{"compound": "niobium dioxide (NbO₂)", "space_group": "P2₁/c", "method": "DFT-r2SCAN", "normalized first moment of the occupied Nb 4d projected density of states about E_F [eV]": -4.79, "normalized first moment of the occupied O 2p projected density of states about E_F [eV]": -5.29}
{"compound": "VCrPd4", "space_group": "P4/mmm", "method": "DFT-r2SCAN", "normalized first moment of the occupied V 3d projected density of states about E_F [eV]": -1.63, "normalized first moment of the occupied Cr 3d projected density of states about E_F [eV]": -2.02, "normalized first moment of the occupied Pd 4d projected density of states about E_F [eV]": -3.13}